Calculated properties

bare Si-Co-Si-terminated CoSi<sub>2</sub>(111) surface, reaction MoO2Cl2 → MoO2Cl* + Cl*, in-plane cell area 1.10 nm²
functional: optB88-vdW//r2SCAN+rVV10
remark: not checked against measurements; other bonds change too
reaction energy from the separated reactants to the adsorbed products: -2.48 eV

GaAs (F-43m), in compression along [111], other stresses relaxed
functional: DFT (r2SCAN)
separation of the gallium–arsenic neighbours most extended by the load at 0% applied compressive strain: 2.455 Å
separation of the gallium–arsenic neighbours most extended by the load at 0.8% applied compressive strain: 2.453 Å
separation of the gallium–arsenic neighbours most extended by the load at 2% applied compressive strain: 2.451 Å
separation of the gallium–arsenic neighbours most extended by the load at 4% applied compressive strain: 2.447 Å
separation of the gallium–arsenic neighbours most extended by the load at 6% applied compressive strain: 2.445 Å
separation of the gallium–arsenic neighbours most extended by the load at 8% applied compressive strain: 2.442 Å

the aqueous half-reaction [Ru(H2O)6]³⁺ + e⁻ ⇌ [Ru(H2O)6]²⁺
functional: r2SCAN-D4/SMD//B3LYP-D4 with no outer waters and a literature proton hydration energy
remark: the same calculation in ωB97M-V/SMD missed its lab check; the method's mean absolute error on like measurements is 0.26 V
standard reduction potential E° versus the standard hydrogen electrode: 0.49 V

aqueous cleavage of the Ge-O bond of Ge(GeH3)3-OH (a cluster model of germanium) by HF with H3O⁺, 3 extra explicit H2O, [preassociated etchant] = 1 M, associative mechanism
functional: ωB97M-V/C-PCM//B3LYP-D4
remark: this method missed its lab check; the change with temperature is unreliable
per-bond log10 TST rate (rate in s⁻¹) for 1 M preassociated etchant at T = 80 °C: 8.3

Ba-Cu-Ga compound BaCu<sub>2</sub>Ga (R-3m)
functional: DFT-PBEsol
a-axis length of the hexagonal cell: 4.247 Å
c (hexagonal axes): 16.739 Å

the gas-phase dissociative electron attachment e⁻ + RuH(PF3)4 → RuH(PF3)3⁻ + PF3
functional: ωB97M-V//ωB97X-D3(BJ)
remark: not checked against measurements
0 K thermochemical threshold energy: -1.13 eV

an O vacancy with added N near the interface of amorphous Al2O3 on amorphous InGa3Zn2O8, 2.6 Å into the amorphous InGa3Zn2O8 from interface 1
functional: DFT (r2SCAN)
remark: one site in one model; one charge is only metastable; the glass itself may hold the carrier; the same calculation in HSE06 missed its lab check
trap energy E<sub>T</sub> − E<sub>V</sub> for the +1/0 transition, with respect to the a-InGa<sub>3</sub>Zn<sub>2</sub>O<sub>8</sub> valence band: 1.72 eV

unpassivated, adsorbate-free Ge(001) surface, 2×1, reaction Si2H6(g) → Si2H5* + H* (dissociative adsorption; Si2H5 goes to the Ge atom and H to the Ga atom) at the two atoms of one dimer (bare Ge and bare Ga), in-plane supercell area 2.56 nm²
functional: r2SCAN+rVV10
new Si-Ge bond length in the product: 2.39 Å
new H-Ga bond length in the product: 1.55 Å

In-Ga-Zn oxide (amorphous, 2:1:3 metal atomic ratio), O atom (bonded to 2 In and 2 Zn; 3.10 Å from the defect) at interstitial H (charge -1; as H on metal; nearest metals In at 1.7 Å, Ga at 2.6 Å, Zn at 2.7 Å, Ga at 2.8 Å and Zn at 3.1 Å)
functional: DFT (r2SCAN)
remark: such values missed their lab check; a learned potential made the glass; usually not the lowest form at this charge; includes a lasting rearrangement of the glass
¹⁷O quadrupole coupling constant (C_Q): 2.44 MHz
EFG asymmetry parameter η: 0.88

amorphous SiO<sub>2</sub> film surface with an areal OH density of 4.1/nm², reaction O-H* + Hf(NMe2)4 → O-Hf(NMe2)3* + HNMe2 (Hf(NMe2)4 = tetrakis(dimethylamido)hafnium) at a full inhibitor layer of HCOOH (bound by HCOOH + OH* → CHO2* + H2O; 4.1 per nm²), less one molecule per cell,, in-plane cell area 1.45 nm²
functional: optB88-vdW//r2SCAN+rVV10
remark: not checked against measurements; one patch of a glass that a learned potential made; the slab has a lower form
reaction energy from the separated reactants to the adsorbed products: -2.25 eV
reaction energy to the fully separated products, referenced to the separated reactants: -1.72 eV

Mo in place of one Rh atom 2.2 Å below the stepped Rh(211) surface
functional: BEEF-vdW on rescaled rev-vdW-DF2 geometries
remark: the same calculation in rev-vdW-DF2 missed its lab check on pure metals
substitution energy E<sub>sub</sub> (Mo on the Rh site, elemental solid reference states): -1.10 eV
seg. energy (ref. like site at depth 4.5 Å, negative favors this site): -0.30 eV

ferroelectric orthorhombic hafnium oxide, oxygen–hafnium divacancy, charge -3, spin 1/2, on the O site with 3 Hf at a mean 2.10 Å, about C1 symmetry, nucleus: O with 3 Hf at 2.05 to 2.16 Å, 2.11 Å from the atom with the most spin
functional: PBEsol on HSE06 geometries
remark: the electron may be partly the host's own
isotropic hyperfine parameter a for ¹⁷O: -8.96 MHz
A<sub>dip</sub>(¹⁷O) (A∥ = A<sub>iso</sub> + 2A_dip): -1.25 MHz
oxygen-17 quadrupole coupling constant (QCC): 2.07 MHz
integrated spin magnetization in the atom's Voronoi volume: 0.035 electrons

gallium dangling bond back-bonded to three nitrogen atoms near the interface of Si<sub>3</sub>N<sub>4</sub> on polar Al<sub>0.25</sub>Ga<sub>0.75</sub>N faces, depth 0.6 Å in Al<sub>0.25</sub>Ga<sub>0.75</sub>N from interface 1 between metal-polar (0001) Al<sub>0.25</sub>Ga<sub>0.75</sub>N and Si<sub>3</sub>N<sub>4</sub>
functional: hybrid DFT (HSE06)
remark: one site in one model
net spin moment of the cell at charge 0: 1 μ_B
nearest-neighbour distance of the Ga atom (Ga–N), q = 0: 1.979 Å
IAO-based partial atomic charge on Ga at total charge 0: 0.56 e
peak single-atom spin from Hirshfeld population analysis, on Ga, in the 0 charge state: 0.46 μ_B

gaseous TiF2(NH2)⁻, singlet, anion of: amidodifluorotitanium
functional: B2GP-PLYP-D3(BJ)//ωB97X-D3(BJ)
remark: a ground state's spin is unsure
electronic energy of the triplet state with respect to the singlet state: -0.10 eV

the gas-phase protolysis MoOF4 + HN(CH3)2 → MoO(N(CH3)2)F3 + HF
functional: r2SCAN-D4//ωB97X-D3(BJ)
remark: the same calculation in ωB97M-V missed its lab check on transition metals' reaction enthalpies
ΔH<sub>r</sub>(T = 298 K): 10.6 kJ/mol

the reaction Ni(iPr-dad)2(g) + SiCl4(g) + 2 H2(g) → NiSi(s) + 2 CH3C(CH2)NH2(g) + 2 CH2CNH(g) + 3 C2H4(g) + 4 HCl(g), iPr-dad: 1,4-diisopropyl-1,4-diazabutadiene
functional: ωB97M(2) with measured sublimation enthalpies and rev-vdW-DF2's formation energy of the solid
remark: the same calculation in ωB97M-V missed its lab check
298 K reaction enthalpy: 7.94 eV